Computed values

formula & space group & system & theory & work function [eV] \\
\hline
CuHf2Zn6(0001) & No. 164 & 11.1 Å thick layer & r²SCAN & 4.56 \\